Task: estimate the r2SCAN result for Zn$_{8}$Au$_{4}$Ag in Pmm2.
Answer: worst-axis resistivity scaling figure of merit ρ$_{0}$ × λ 21.8 ×10⁻¹⁶ Ω m²

Task: estimate the HSE06 result for UAu$_{2}$Tl$_{2}$Te$_{4}$ in C2/m.
Answer: calculated direct gap E$_{g}$^dir 1.07 eV

Q: What does r2SCAN give for AlCoV$_{2}$ in I4/mmm?
A: The mean atomic volume is 12.6 Å3/atom.

Q: What does r2SCAN give for BiAgSrF$_{6}$ in P4$_{2}$nm?
A: The m$_{e}$* (DOS) is 6.0 m₀, the 300 K effective density of conduction-band states N$_{C}$ is 3.7e+20 per cm³, the energy distance from the lowest conduction band to the next is 0.00 eV, the m$_{h}$ is 14 m₀, the hole density-of-states effective mass is 15 m₀ and the 300 K effective density of valence-band states N$_{V}$ is 1.4e+21 per cm³.

Task: estimate the r2SCAN result for TaMo9 in P21/m.
Answer: bandgap calculated with spin–orbit coupling (SOC) 0.00 eV

Q: What does r2SCAN give for Bi$_{4}$Pd$_{15}$Sb in P4/mmm?
A: The Pd 4d partial density of states at the Fermi level per eV per Pd atom is 0.71, the Bi 6s partial density of states at the Fermi level per eV per Bi atom is 0.058, the Bi 6p partial density of states at the Fermi level per eV per Bi atom is 1.13, the Sb 5s partial density of states at the Fermi level per eV per Sb atom is 0.050 and the Sb 5p partial density of states at the Fermi level per eV per Sb atom is 0.98.

Q: What does r2SCAN give for Ca$_{5}$Ge$_{2}$As$_{6}$ in Pbam?
A: The electron effective mass along c is 0.12 m₀, the electron effective mass along [100] is 0.27 m₀ and the electron effective mass along b is 0.35 m₀.

Task: estimate the r2SCAN result for PtHfLa in P4/nmm.
Answer: mean Bader atomic volume of lanthanum 26.1 Å3, mean Bader atomic volume of hafnium 15.5 Å3 and mean Bader atomic volume of platinum 34.7 Å3

Task: estimate the r2SCAN result for MgMoB4 in Immm.
Answer: plasma frequency ω$_{p}$ 3.89 eV, Fermi-surface rms average of v$_{F}$ 4.88 ×10⁵ m/s, ρ·λ 17.8 ×10⁻¹⁶ Ω m², ω$_{p}$,min 2.67 eV, plasma frequency along the direction where it is highest 4.39 eV and figure of merit ρλ along the optimal transport axis 14.4 ×10⁻¹⁶ Ω m²

Q: What does r2SCAN give for AuAg$_{4}$Ba$_{7}$ in Cm?
A: The average partial charge on barium by Bader partitioning is 1.07 e, the average partial charge on silver by Bader partitioning is -1.47 e and the average partial charge on gold by Bader partitioning is -1.58 e.

Q: What does r2SCAN give for Y2RhGa2 in C2/m?
A: The Y 4d PDOS per atom integrated over occupied states is 1.9, the normalized first moment of the occupied Y 4d projected density of states about E$_{F}$ is -1.93 eV, the Rh 4d PDOS per atom integrated over occupied states is 8.3, the normalized first moment of the occupied Rh 4d projected density of states about E$_{F}$ is -2.42 eV, the Ga 4s PDOS per atom integrated over occupied states is 1.1 and the normalized first moment of the occupied Ga 4s projected density of states about E$_{F}$ is -6.48 eV.

Q: What does r2SCAN give for AuCu3-type In$_{3}$Y?
A: The elastic constant C$_{11}$ is 92.9 GPa, the elastic constant C$_{12}$ is 44.5 GPa and the elastic constant C$_{44}$ is 26.9 GPa.